First-principles data

| Crystal | Symmetry | Theory | Result |
|---|---|---|---|
| yttrium titanium oxysulfide (Y₂Ti₂O₅S₂) | I4/mmm, no. 139 | r²SCAN | average on-site force constant of Y 171 N/m; average on-site force constant of Ti 348 N/m; average on-site force constant of O 192 N/m; average on-site force constant of S 126 N/m |
| Mn₂FeNbO₆ | R3, no. 146 | r²SCAN+U | average on-site force constant of Mn 138 N/m; average on-site force constant of Fe 225 N/m; average on-site force constant of Nb 448 N/m; average on-site force constant of O 184 N/m |
| K₂Ti(IO₃)₆ | R3̄, no. 148 | r²SCAN | average on-site force constant of K 32 N/m; average on-site force constant of Ti 311 N/m; average on-site force constant of I 576 N/m; average on-site force constant of O 210 N/m |
| SrSbF₅ | Pbcm, no. 57 | r²SCAN | average on-site force constant of Sr 105 N/m; average on-site force constant of Sb 316 N/m; average on-site force constant of F 98 N/m |
| CaPt(BO3)2 | R-3 | r²SCAN | average on-site force constant of Ca 128 N/m; average on-site force constant of Pt 723 N/m; average on-site force constant of B 608 N/m; average on-site force constant of O 359 N/m |
| LiNd2HO3 | Immm | r²SCAN | average on-site force constant of Li 113 N/m; average on-site force constant of Nd 213 N/m; average on-site force constant of O 140 N/m; average on-site force constant of H 73 N/m |
| Ca2AlGeP | P21/m | r²SCAN | average on-site force constant of Ca 72 N/m; average on-site force constant of Al 132 N/m; average on-site force constant of Ge 106 N/m; average on-site force constant of P 106 N/m |
| molybdenum(V) fluoride (MoF₅) | Pbcm, no. 57 | r²SCAN+U+rVV10 | average on-site force constant of Mo 783 N/m; average on-site force constant of F 177 N/m |